Calculated properties

When SrMgAl2 in R3m, no. 160 is calculated with r2SCAN, the density ρ is 2.510 g cm⁻³, the average nearest-neighbor distance is 2.906 angstrom, the lattice parameter along the a axis is 4.531 angstrom, the lattice parameter c is 18.52 angstrom and the mean Al-site bond distance (CN = 6) is 2.804 angstrom. We ran r2SCAN+rVV10 on Ca2MnO2Cl2 in I4/mmm and found that its density ρ is 3.396 g cm⁻³, its average nearest-neighbor distance is 2.344 angstrom, its lattice parameter along the a axis is 4.031 angstrom, its lattice parameter c is 14.32 angstrom and its mean Ca-site bond distance (CN = 4) is 2.521 angstrom. When MgZnZr2Bi2 in Imma is calculated with r2SCAN, the density ρ is 8.057 g cm⁻³, the average nearest-neighbor distance is 2.954 angstrom, the lattice parameter along the a axis is 6.209 angstrom, the unit-cell parameter b is 6.223 angstrom, the lattice parameter c is 14.72 angstrom and the mean Mg–neighbor distance (9 nearest neighbors) is 3.113 angstrom. When BaCuSnGe2 in I4mm, no. 107 is calculated with r2SCAN, the density ρ is 6.641 g cm⁻³, the average nearest-neighbor distance is 2.761 angstrom, the lattice parameter along the a axis is 4.714 angstrom, the lattice parameter c is 10.46 angstrom, the average distance from Sn to the nearest atom is 2.709 angstrom and the average distance from Ge to the nearest atom is 2.546 angstrom.